CuCl2 (cupric chloride), sheet, strained +0.5% along both in-plane axes
functional: GGA-PBE
remark: doubtful
vacuum work function: 6.50 eV

Hg2SnSe2Te [Immm, No. 71]
functional: MACE-MPA-0 (machine-learned potential)
Voigt–Reuss–Hill shear modulus: 13.82 GPa
VRH Young's modulus: 37.82 GPa
Poisson's ratio (Voigt–Reuss–Hill average): 0.368
longitudinal sound velocity v_l (polycrystalline): 2.830 km s⁻¹
transverse wave speed c_T in a polycrystalline solid: 1.294 km s⁻¹
Debye characteristic temperature from elastic data: 144.7 K

rock-salt CaSe [Fm-3m]
functional: LDA
static dielectric constant ε_0: 11.8
measured: static permittivity = 7.8

Al2GaBN4 [Pm, No. 6]
functional: GGA-PBE
calculated minimum direct band gap: 3.547 eV

NbHfGe2O8 [I-4, No. 82]
functional: MACE-MPA-0 (machine-learned potential)
elastic modulus C44: 73.31 GPa

W2Ta2C3N [Fmm2, No. 42]
functional: GGA-PBE
volume per atom: 10.9 Å3/atom

AlRuBi2O6 [I4/m, No. 87]
functional: HSE03
largest local magnetic moment (spin contribution): 0.653 μB

Co7Ru [P4/mmm, No. 123]
functional: WC
net magnetization: 1.16 μB per atom

Ge7Si [P3m1], -0.75% uniaxial strain along [11-20]
functional: GGA-PBEsol
lattice parameter along the a axis: 3.988 Å
lattice parameter c: 13.10 Å
mass density: 4.964 g/cm3
mean nearest-neighbour distance: 2.435 Å
distance from germanium to the closest atom in its first coordination shell: 2.423 Å
d_max from Ge to its first coordination shell: 2.473 Å

ordered WS1.5Se0.5 [Cm, No. 8], +2% equibiaxial strain in (100)
functional: PBE+D3(BJ)
d_max from S to its first coordination shell: 2.427 Å
strain perpendicular to the (100) plane: -1.048 %

Ni2NdSi [P63/mmc, No. 194]
functional: GGA-PBE
remark: 4f levels left out
calculated band gap on the k-point mesh, which may exceed the true gap (0 if below 0.1 eV): 0.00 eV

Mg4Ni6O13 [Fmm2]
functional: PBE+U
net magnetization: 0.00 μB per atom

t-hafnium dioxide
functional: GGA-PBE
static dielectric constant ε_0: 135.5
measured: HfO2 (phase not stated): static permittivity = 21 (approximate value)

V4Ir7Si6 [Im-3m]
functional: GGA-PBE
net magnetization: 0.31 μB per atom

anti-CdCl2-type cesium monoxide [R-3m, No. 166], +2.4% equibiaxial strain in (0001)
functional: LDA
strain energy: 3.870 meV atom⁻¹
mean in-plane stress (negative in compression): 0.810 GPa

AgKBr3 [R3c, No. 161]
functional: GGA-PBE
lattice parameter along the a axis: 7.679 Å
lattice parameter c: 18.26 Å
mass density: 4.130 g/cm3
mean nearest-neighbour distance: 2.861 Å